{"compound": "LiTiNO", "space_group": "Pmmn", "method": "HSE06", "ΔHf [eV/atom]": -2.18}
{"compound": "Pb2MgSSe2", "space_group": "Imm2", "method": "vdW-DF3-opt2", "remark": "doubtful: it includes the strain energy of another functional's geometry", "ΔHf [eV/atom]": -0.82}
{"compound": "hexagonal Zr2TiC", "space_group": "P-6m2, no. 187", "method": "SevenNet-0 (machine-learned potential)", "ΔHf [eV/atom]": -0.44}
{"compound": "orthorhombic La4NiIn3", "space_group": "Pmm2, no. 25", "method": "r2SCAN", "ΔHf [eV/atom]": -0.48}
{"compound": "AgAuSn2", "space_group": "P4/mmm", "method": "RPA@r2SCAN", "ΔHf [eV/atom]": 0.09}
{"compound": "CuIn3Sb2S2", "space_group": "P-4m2", "method": "HSE06", "ΔHf [eV/atom]": -0.34}
{"compound": "tetragonal EuIr2Ge2", "space_group": "I4/mmm, no. 139", "method": "MACE-MPA-0 (machine-learned potential)", "ΔHf [eV/atom]": -0.71}
{"compound": "HfTiN2Br2", "space_group": "P2/m", "method": "HSE06+D3(BJ)", "ΔHf [eV/atom]": -1.77}
{"compound": "trigonal AuCu4In", "space_group": "P3m1, no. 156", "method": "AM05", "ΔHf [eV/atom]": 0.17}
{"compound": "trigonal MgCd5S2Te4", "space_group": "P3m1, no. 156", "method": "PBEsol+D3(BJ)", "remark": "doubtful: it includes the strain energy of another functional's geometry", "ΔHf [eV/atom]": -0.44}
{"compound": "orthorhombic NbRuMo4", "space_group": "Cmm2, no. 35", "method": "HSE06", "ΔHf [eV/atom]": 0.07}
{"compound": "monoclinic Cs2HfBr2I4", "space_group": "C2/m, no. 12", "method": "PBEsol", "ΔHf [eV/atom]": -1.59}
{"compound": "trigonal Ti3Se2Te4", "space_group": "P-3m1, no. 164", "method": "HSE06+D3(BJ)", "ΔHf [eV/atom]": -0.97}
{"compound": "orthorhombic LaTiNi2", "space_group": "Amm2, no. 38", "method": "optB86b-vdW", "remark": "doubtful: it includes the strain energy of another functional's geometry", "ΔHf [eV/atom]": -0.19}
{"compound": "tetragonal Pb3GeO8", "space_group": "P-4m2, no. 115", "method": "PBEsol", "ΔHf [eV/atom]": -0.97}
{"compound": "TiNb2Ta2N5", "space_group": "P3m1", "method": "PET-OMAD-S (machine-learned potential)", "ΔHf [eV/atom]": -1.43}
{"compound": "trigonal Cd2HgZn3O6", "space_group": "P3m1, no. 156", "method": "TM", "remark": "doubtful: it includes the strain energy of another functional's geometry", "ΔHf [eV/atom]": -1.03}
{"compound": "cubic TiN", "space_group": "F-43m, no. 216", "method": "r2SCAN", "ΔHf [eV/atom]": -1.67, "experimental value": "TiN (cubic, Fm-3m): formation enthalpy -338.1 kJ/mol, or -1.752 eV/atom (298 K)"}
{"compound": "orthorhombic V3MoW", "space_group": "Cmcm, no. 63", "method": "PET-OMAD-S (machine-learned potential)", "ΔHf [eV/atom]": -0.09}
{"compound": "monoclinic RbGaBr3", "space_group": "C2/m, no. 12", "method": "PBEsol", "ΔHf [eV/atom]": -1.35}
{"compound": "Ga4Al3N5AsP", "space_group": "Cm", "method": "LDA", "remark": "doubtful: it includes the strain energy of another functional's geometry", "ΔHf [eV/atom]": -0.72}
{"compound": "tetragonal CaTa2O6", "space_group": "P4/mmm, no. 123", "method": "r2SCAN+rVV10", "ΔHf [eV/atom]": -3.27}
{"compound": "orthorhombic Sr3Ga2SnPb", "space_group": "Imm2, no. 44", "method": "r2SCAN+SOC", "ΔHf [eV/atom]": -0.69}
{"compound": "ScY3Ag2", "space_group": "P4/mmm", "method": "AM05", "ΔHf [eV/atom]": -0.19}
{"compound": "Y3Ag3ZrTe8", "space_group": "R-3m", "method": "r2SCAN", "ΔHf [eV/atom]": -1.03}
{"compound": "hexagonal Zr2MoC", "space_group": "P-6m2, no. 187", "method": "LDA", "remark": "doubtful: it includes the strain energy of another functional's geometry", "ΔHf [eV/atom]": -0.23}
{"compound": "tetragonal CuAgHgSnS4", "space_group": "I-4, no. 82", "method": "LDA", "ΔHf [eV/atom]": -0.37}
{"compound": "TaAg2Al3", "space_group": "P4mm", "method": "HSE06", "ΔHf [eV/atom]": -0.01}
{"compound": "ZrTi2Si2", "space_group": "P4/mbm", "method": "HSE06", "ΔHf [eV/atom]": -0.81}
{"compound": "monoclinic CsO3", "space_group": "P21, no. 4", "method": "r2SCAN", "ΔHf [eV/atom]": -0.59}
{"compound": "hexagonal Mg3BN3", "space_group": "P63/m, no. 176", "method": "HSE06", "remark": "doubtful: it includes the strain energy of another functional's geometry", "ΔHf [eV/atom]": -0.93}
{"compound": "TiTa2W3", "space_group": "P4/mmm", "method": "OFR2", "remark": "doubtful: it includes the strain energy of another functional's geometry", "ΔHf [eV/atom]": -0.03}